Computed values

Calculations on AgY$_2$Li in P4/mmm with HSE06 yield an average volume per atom of 24.9 A^3/atom.
Calculations on SiN$_2$ in Pa$\bar{3}$ (uniaxial [111] strain of +1%) with r²SCAN+D3(BJ) yield an average volume per atom of 7.3 A^3/atom.